Calculated properties

We ran LDA on r2SCAN+rVV10 geometries on the Mg_Ga–Hf_Ga defect pair at the (21-30) 180° domain wall in wurtzite GaN (kinked IDB*, kink spacing 2½ cells, migrating by kink motion, charge state 0, defect at fractional coordinates (0.333, 0.667, 0) and (-0.667, -0.333, 0) of the nonpolar parent cell, one defect per 87 Å² of wall) (remark: not checked against measurements) and found that its overall migration barrier of the domain wall past the defect in the easier direction is 1.286 eV, its highest overall energy barrier for domain-wall motion past the defect in the harder direction is 1.351 eV and its activation energy for motion of an equal area of pristine domain wall is 1.146 eV.

When Al substituting for Hf at the 180° domain wall on (010) in ferroelectric orthorhombic (Pca2_1) Hf0.5Zr0.5O2 (tetragonal pattern retained, polar layers in registry, alternating cation planes along c, -1% biaxial strain perpendicular to the polar axis, charge state -1, defect at fractional (0, 0, 0) of the non-polar parent, 53 Å² of wall area per defect, wall motion with oxygen remaining inside its cation tetrahedron) is calculated with HSE06 on r2SCAN+rVV10 geometries (remark: not checked against measurements; the wall slides freely from some places; uncorrected for its images' field, which can attract the wall), the overall migration barrier of the domain wall past the defect in the easier direction is 0.450 eV and the highest overall energy barrier for domain-wall motion past the defect in the harder direction is 0.451 eV.